r2SCAN+SOC predicts that La replacing Ba (La_{Ba}) in Ba2ScPd4Sb3 (#21) (1 in 6) has a near-Fermi-level density of states (DOS, window half-width ≈ 0.4 eV) of 0.536 states/eV per atom.
PBEsol predicts that In substituting for Al in UPtAl (P-62m) (1 in 9) has an a of 6.887 angstrom, a unit-cell parameter c of 4.151 angstrom, an average distance from the dopant site to its 12 nearest neighbors of 3.030 angstrom and a ΔV_atom/V_atom of 1.249 %.
r2SCAN+rVV10 gives a freestanding sheet of Li2ReBr6 (#162) (2 layers) (remark: not the ground state) an ionization potential of 6.69 eV.
HISS gives the (100) surface of LaPtGe3 (P2/m) (4.2 Å film) a near-Fermi-level density of states (DOS, window half-width ≈ 0.2 eV) of 0.450 states/eV per atom.
LDA gives Ti replacing Y (Ti_{Y}) in Y2Sc6O (#225) (1 in 8) (remark: doubtful: it includes the strain energy of another functional's geometry) an energy of substitution of 0.21 eV.
HSE06 gives Sr2NiPt3Ge4 (#115) (remark: doubtful: the cells may differ in a second way, such as a distortion that only some of them made, so their differences needn't come from the stated change) a near-Fermi-level density of states (DOS, window half-width ≈ 0.4 eV) of 0.368 states/eV per atom.
HSE06+D3(BJ) gives Sb replacing Hf (Sb_{Hf}) (4-fold site) in HfZrS3Te (#10) (1 in 4) a calculated occupied-unoccupied gap of 0.000 eV.
WC gives the (0 0 1) facet of ScTiSi (#129) (21.5 Å film) (remark: doubtful: it includes the strain energy of another functional's geometry) a γ_surf of 1.10 J/m^2.
HSE06+D3(BJ) predicts that a sheet of In3Ga5Se4S4 (Pm) (2 layers) has an average electron effective mass of 0.23 m_e.
r2SCAN predicts that the (1 1 0) facet of pyrite-type platinum dioxide (10.4 Å film) has an EA of 6.20 eV.
HSE12 predicts that InCr3VTe8 (#160) has a maximum local spin moment of 3.462 Bohr magnetons.
SOGGA predicts that Cu substituting for Fe in FeCo2S4 (I41/amd) (1 in 4) has a near-Fermi-level density of states (DOS, window half-width ≈ 0.4 eV) of 0.603 states/eV per atom.
r2SCAN+SOC predicts that Ag substituting for Mg in BaMgZn2 (R-3m) (12.5% Ag) has a near-Fermi-level density of states (DOS, window half-width ≈ 0.4 eV) of 0.655 states/eV per atom.
r2SCAN+SOC predicts that P substituting for Sb in Cu3SbSe4 (I-42m) (1 in 4) (remark: doubtful: it includes the strain energy of another functional's geometry) has an energy of substitution of 0.45 eV.
HISS gives the (110) surface of NpO2 (Fm-3m) (7.5 Å film) a magnetic moment per atom of 1.00 μB per atom.
PET-OMAD-S (machine-learned potential) gives the (1 1 0) facet of Ba4SrZn5 (#123) (8.4 Å film) a γ_surf of 0.38 J/m^2.
r2SCAN gives Cr3Mn4 (#139) an a of 2.786 angstrom, a unit-cell parameter c of 19.60 angstrom, a density ρ of 8.201 g/cm^3, an average nearest-neighbour interatomic distance of 2.375 angstrom and a shortest interatomic contact of 2.370 angstrom.
r2SCAN+SOC gives Ca6RhPt (#163) a near-Fermi-level density of states (DOS, window half-width ≈ 0.4 eV) of 0.536 states/eV per atom.
LDA predicts that a freestanding sheet of HfZrSSe3 (#8) (1 layer) has a calculated minimum direct band gap of 0.555 eV.
LDA predicts that a slab model of the (100) surface of TlHBr2 (about 7 Å thick (on the ordered crystal's own axes), with Cl for the outermost Br) has a calculated band gap Eg of 2.72 eV.
N12-SX predicts that the (0 0 1) facet of Cs2MgCl4 (#139) (8.4 Å film) has an EA of 0.90 eV.
revM06 predicts that Al7P4As3 (#1) has a calculated width of the largest electronic gap close to EF of 3.485 eV and a calculated occupied-unoccupied gap of 3.485 eV.
r2SCAN+D3(BJ) predicts that ScIn2Te4 (#12) has an a of 7.485 angstrom, a lattice parameter b of 4.328 angstrom, a unit-cell parameter c of 14.93 angstrom, a density ρ of 5.477 g/cm^3, an average nearest-neighbour interatomic distance of 2.855 angstrom and an average distance from Te to its 3 nearest neighbors of 2.875 angstrom.
PBEsol+DMFT gives a neutral missing B atom (v_{B}) in Nb2FeB2 (#127) (30-atom cell) a largest local d moment surviving at long times in the paramagnet of 1.588 Bohr magnetons and a largest instantaneous d-shell moment m_inst of 2.180 Bohr magnetons.
r2SCAN gives a neutral H interstitial (H_{i}) in Ca3Ga5 (#11) (32-atom cell) a near-Fermi-level density of states (DOS, window half-width ≈ 0.4 eV) of 0.289 states/eV per atom.
rVV10 gives Sb substituting for Se (site 1 of 3) in Nb2Mo2S5Se3 (P1) (1 in 6) an energy of substitution of 1.57 eV.
r2SCAN gives a (110) film of Ta5W4Ru (about 9 Å thick, with Co for the outermost Ru) a near-Fermi-level density of states (DOS, window half-width ≈ 0.2 eV) of 0.786 states/eV per atom.
HSE06 predicts that the (1 0 1) facet of TiTaSi (#129) (9.6 Å film) (remark: doubtful: it includes the strain energy of another functional's geometry) has a γ_surf of 2.94 J/m^2.
PBEsol predicts that the (100) surface of ErCo2Ge2 (I4/mmm) (7.8 Å film) has a workfunction of 4.16 eV.
LDA gives the (0 1 0) facet of Ga2BP3 (#8) (5.4 Å film) a calculated band gap Eg of 0.00 eV.
r2SCAN predicts that the (1 1 0) facet of TiNb2C2 (#15) (17.8 Å film) has a near-Fermi-level density of states (DOS, window half-width ≈ 0.2 eV) of 0.520 states/eV per atom.
PBEsol gives the (010) surface of BaAs3 (P21/c) (11.7 Å film) a calculated band gap Eg of 0.00 eV.